Compound & Space group & System & Method & Lattice parameter a [Å] & c lattice constant [Å] & Doped-site bond distance d_avg, averaged over the 4 nearest neighbours [Å] & Atomic volume change ΔΩ/Ω_0 [%] \\
\hline
LaCrFeP2 & I-4m2 & W_Cr, 1 of 5 replaced & DFT-PBEsol & 3.782 & 11.39 & 2.343 & 1.590 \\